First-principles data

## tetragonal AgAlSnTe4 (space group I-4, no. 82)
WC results
calculated band gap: 0.61 eV